a mean-field microkinetic model on optB88-vdW//rev-vdW-DF2 (worse than guessing on published processes) run on ABC-type thermal ALD of TiAl (A = TiI4, B = AlCl3, C = H2) on the Al-terminated γ-TiAl(110) surface, doses: 10 Pa for 2 s then 100 Pa for 10 s then 100 Pa for 10 s, with 5 s purges (remark: this model missed its lab check; saturation is unsure, as dense layers rebuild the surface; etching; that may be false, as this functional puts deposition too far uphill; the amount may depend on the film's assumed reach) finished: net Al growth per cycle (300 °C) = -6.8 atoms/nm², net Ti growth per cycle (300 °C) = -6.8 atoms/nm², net Al growth per cycle (400 °C) = -7.5 atoms/nm², net Ti growth per cycle (400 °C) = -7.5 atoms/nm²
LAK on r2SCAN geometries run on amorphous indium gallium zinc oxide with an atomic ratio of In:Ga:Zn = 3:1:1, O atom (bonded to 2 In and 1 Ga; 3.35 Å from the defect) at an O vacancy (charge +2; the missing O was bonded to 3 In; nearest metals In at 2.6 Å, In at 2.6 Å, In at 2.7 Å, In at 3.1 Å and In at 3.5 Å) (remark: such values missed their lab check; a learned potential made the glass) finished: quadrupole coupling C_Q of ¹⁷O = 5.22 MHz
transition-state theory on ωB97M-V//r2SCAN+rVV10 run on methylated amorphous SiO2 (a model of SiOCH), with 2.8 Si-CH3 and 1.4 OH per nm², reaction Mo(CO)6 → Mo(CO)5* + CO, 1.45 nm² cell, gas at 10 Pa (remark: r2SCAN+rVV10 missed its lab check on sticking probabilities; one patch of a glass that a learned potential made; the slab may have a lower form) finished: Arrhenius activation energy of the reaction from the adsorbed state (250 °C) = 1.24 eV, log10 of the rate constant of the reaction from the adsorbed state in s⁻¹ (250 °C) = 1.6, log10 of the reverse rate constant in s⁻¹ (250 °C) = 9.5, log10 of the reaction probability per collision (250 °C) = -10.3
r2SCAN with spin–orbit coupling + Boltzmann transport with a constant relaxation time run on LuAuAl (#189), r2SCAN structure (remark: the same calculation in r2SCAN missed its lab check on Hall coefficients for a constant mean free path; so anisotropic that a polycrystal's value can lie far from the mean) finished: ordinary weak-field Hall coefficient at 295 K (negative if electron-like) (field along a) = 3.41 ×10⁻¹⁰ m³/C, ordinary weak-field Hall coefficient at 295 K (negative if electron-like) (field along c) = 15.4 ×10⁻¹⁰ m³/C, ordinary weak-field Hall coefficient at 295 K (negative if electron-like) (averaged over directions) = 7.40 ×10⁻¹⁰ m³/C
r2SCAN run on amorphous indium gallium zinc oxide with an atomic ratio of In:Ga:Zn = 2:1:2, O atom (bonded to 1 In and 2 Ga; 2.62 Å from the defect) at interstitial H (charge -1; as H on metal; nearest metals Ga at 1.7 Å, Ga at 1.8 Å, In at 2.7 Å, Zn at 3.0 Å and Ga at 3.3 Å) (remark: such values missed their lab check; a learned potential made the glass; usually not the lowest form at this charge) finished: quadrupole coupling C_Q of ¹⁷O = 4.38 MHz, field-gradient asymmetry η = 0.53
r2SCAN run on zircon-type HfSiO4, silicon-site phosphorus, charge +1, atom: Si with 4 O at 1.62 to 1.63 Å, 3.6 Å from the defect finished: Bader charge of Si (ground state) = 3.19 e, change in the Bader charge of Si (from the perfect crystal) = 0.00 e
r2SCAN run on CuAl2 (I4/mcm), free-standing 1.84 nm thick (110) film, 17 atomic layers, both faces Al-terminated and cut 1.35 Å above the next Al layer, with 4.9 H atoms/nm² adsorbed in an ordered layer on the top face, 300 K, current along [001], by projection on atomic spheres finished: share of the ballistic conductance (layer 6 from the top, Al) = 2.6 %, share of the ballistic conductance (layer 7 from the top, Cu) = 13.4 %, share of the ballistic conductance (layer 8 from the top, Al) = 2.5 %, share of the ballistic conductance (layer 9 from the top, Al) = 5.3 %, share of the ballistic conductance (layer 10 from the top, Al) = 2.7 %, share of the ballistic conductance (layer 11 from the top, Cu) = 13.7 %
PBEsol run on polar orthorhombic (Pca21) Hf0.75Zr0.25O2 with La on 6.25% of the cation sites and compensating vacancies on 1.56% of the O sites, stress-free, one quasi-random Hf23Zr7La2O63 cell, single domain, axis 1 the long one and 3 along the polarization as counted from fluorite (remark: not checked against measurements) finished: elastic constant C44 = 83 GPa, elastic constant C55 = 78 GPa, elastic constant C66 = 111 GPa
transition-state theory on optB88-vdW//r2SCAN+rVV10 run on β-Si3N4(0001) with 6.0 OH/nm² and 6.0 NH/nm², reaction Ru(tmm)(CO)3 → Ru(tmm)(CO)2* + CO (Ru(tmm)(CO)3 = tricarbonyl(trimethylenemethane)ruthenium) at a full inhibitor layer of (dimethylamino)trimethylsilane (bound by SiMe3(NMe2) + H* → SiC3H9* + C2H7N; 2.0 per nm²), less one molecule per cell,, 1.50 nm² cell, gas at 10 Pa (remark: not checked against measurements; an unconfirmed saddle; the slab has a lower form; with estimated vibrations) finished: log10 of the net rate per site in s⁻¹, ignoring competing reactions (150 °C) = -9.3, log10 of the net rate per site in s⁻¹, ignoring competing reactions (250 °C) = -7.5, log10 of the net rate per site in s⁻¹, ignoring competing reactions (350 °C) = -6.3
RPBE//r2SCAN+rVV10 run on monoclinic ZrO2(-111) with a bridging hydroxyl coverage of 4.5 OH/nm², reaction O-H* + AlMe2Cl → O-AlMeCl* + CH4 (first ligand exchange), 1.33 nm² cell (remark: not checked against measurements) finished: adsorption energy before reaction (negative if bound) = -0.96 eV, reaction energy (from the separated reactants to the separated products) = -2.48 eV, reaction energy (from the separated reactants to the adsorbed products, before desorption) = -2.40 eV, desorption energy of the gaseous product = -0.08 eV
LAK on r2SCAN geometries run on amorphous indium gallium zinc oxide with an atomic ratio of In:Ga:Zn = 1:4:1, Ga atom (bonded to 4 O; 3.14 Å from the defect) at an O vacancy (charge +2; the missing O was bonded to 2 In and 1 Ga; nearest metals Ga at 2.2 Å, In at 2.5 Å, In at 2.6 Å, Ga at 3.1 Å and In at 3.4 Å) (remark: such values missed their lab check; a learned potential made the glass) finished: quadrupole coupling C_Q of ⁷¹Ga = 28.7 MHz
HSE06 run on an O vacancy in amorphous In-Ga-Zn oxide (In:Ga:Zn = 1:2:1), 171-atom sample no. 6, Fermi level at the conduction band minimum, against ½O2 (remark: a learned potential made the glass; not checked against measurements) finished: formation energy at the most stable site (charge +2) = 2.37 eV, formation energy at the most stable site (charge 0) = 2.45 eV
rev-vdW-DF2//r2SCAN+rVV10 run on Si0.5Ge0.5(100) fully covered by OH–Si–Ge–H dimers, with the adsorbates on alternating sides of the row, etch step (*Ge)(*GeH)(*Si)Si(OH) + H2O(g) → (*Ge)(*Si)Si(OH)2 + *GeH2 (H2O breaking the Si-Ge dimer bond), at the Si that starts bonded to O at 1.66, Si at 2.36, Ge at 2.40 and Ge at 2.46 Å, whose 2.46 Å bond breaks, 1.22 nm² cell (remark: r2SCAN+rVV10 missed its lab check on barriers; one random arrangement of the alloy) finished: activation barrier (from the adsorbed state) = 1.32 eV, transition-state energy (relative to the separated reactants) = 0.68 eV, reverse barrier = 1.57 eV
RPBE at r2SCAN's lattice run on Si-I, carbon at an interstitial site next to hydrogen at an interstitial site, charge 0, C1 symmetry, local vibrational mode: the highest of 7, mainly a stretch of C-H finished: harmonic wavenumber (64-site cell, one k-point) = 2889 cm-1
LAK ΔSCF on r2SCAN geometries run on amorphous InGaZnO4 cooled from the melt at 3 K/ps, Ga atom (with a share of the trapped electrons; neighbours O at 1.88, 1.90, 1.98 and 2.01 Å; nearest metal In at 2.62 Å; 4.37 Å from the defect) at interstitial H (charge -1; as a hydroxyl; nearest metals Ga at 2.2 Å, In at 2.5 Å, Zn at 2.6 Å, Ga at 2.7 Å and Ga at 2.8 Å) (remark: not checked against measurements; a learned potential made the glass; it may ionize in a larger cell; metals trap two of the electrons, and in HSE06 such forms are almost never as stable as charge +1; includes a lasting rearrangement of the glass; without the cell's charged background, about 0.2 eV higher per unit of positive charge) finished: core-level Ga 2p binding-energy shift (relative to its element's mean in the defect-free film) = -0.26 eV
transition-state theory on rev-vdW-DF2//r2SCAN+rVV10 run on amorphous HfO2 surface with 6.7 OH groups per nm² on which MoF6 has dissociated into adsorbed MoF5 and F (one O atom moves from the surface to Mo as the product relaxes), H2 adsorbed, 1.19 nm² cell, gas at 10 Pa (remark: not checked against measurements; one patch of a glass that a learned potential made; the precursor's own reaction is doubtful) finished: log10 of the equilibrium fractional coverage by the intact molecule, ignoring reactions (250 °C) = -8.0
r2SCAN run on lone iridium atom adsorbed on the (331) plane of its own fcc crystal (Ir), ideal cut (remark: not checked against measurements; may include the magnetism of the slab's underside; uses lower magnetic states in which it wasn't relaxed) finished: Vineyard attempt frequency (across [-110]) = 2.0 THz, magnitude of the saddle's imaginary frequency (across [-110]) = 1.8 THz
PBEsol on r2SCAN geometries run on Na atom inserted into amorphous Ta36Si14N50, relaxed from the largest voids, mean over sites (remark: not checked against measurements; a learned potential made the glass; the glass settled further at some sites) finished: solution energy (against bulk Na) = -0.25 eV
HISS run on V_O complex with 2 N replacing 2 neighboring O, near the a-HfO2/a-In2O3 interface, 2.4 Å into the amorphous In2O3 from interface 1 (remark: one site in one model; the glass itself may hold the carrier; the same calculation in HSE06 missed its lab check) finished: transition level above valence band of amorphous In2O3 (+3/+1) = 2.19 eV
HSE06//r2SCAN+rVV10 run on initially clean diamond(100)-(2×1) with symmetric dimers after adsorption of 19.8 F atoms per nm², removal of one surface atom as CF4(g), 1.01 nm² cell (remark: not checked against measurements; a rebuilt layer, which a real surface needn't reach; an upper bound; r2SCAN+rVV10's magnetism here may be an artefact; this coverage is unstable against its neighbours, or a lower structure was missed) finished: removal energy (at the easiest site found, with any ligands taken from the surface) = -1.39 eV
B2GP-PLYP-D3(BJ)//ωB97X-D3(BJ) run on cleavage of the In(SiH3)–SiH3 bond in gas-phase In(SiH3)2 (remark: not checked against measurements) finished: bond dissociation energy at 0 K = 1.23 eV
scalar-relativistic r2SCAN run on isolated neutral Sc–Zr atom pair, lowest electronic state found, classical scattering by the repulsive part of the potential, Zr striking Sc at rest, by laboratory energy (remark: not checked against measurements) finished: nuclear stopping cross section (at 303 eV) = 537 eV Å², nuclear stopping cross section (at 909 eV) = 994 eV Å², nuclear stopping cross section (at 3029 eV) = 1740 eV Å², nuclear stopping cross section (at 9088 eV) = 2550 eV Å²
PBEsol run on beta-Ga2O3, aluminum–vacancy pair moving on the gallium sublattice, path: the lowest for long-range travel along one line, charge -3 (remark: depends on the cell's size; a rival form or path lies close; not checked against measurements) finished: migration volume (positive if pressure raises the barrier) = 5.1 Å³, slope of the migration barrier with tensile biaxial strain in the (001) plane = -42 meV/%, slope of the migration barrier with tensile strain under uniaxial stress along [100] = 91 meV/%
r2SCAN+rVV10 run on Mo(CO)6(ads) on bare β-phase Mo2N(001), coverage 0.69 per nm², intact (remark: the surface is metastable, as it has a lower form; at best metastable, as a reacted form is lower in r2SCAN+rVV10) finished: deformation energy of the surface = 1.33 eV, deformation energy of the adsorbate = 5.32 eV, interaction energy of the deformed adsorbate and surface = -10.35 eV, nonlocal dispersion term of the adsorption energy = -0.98 eV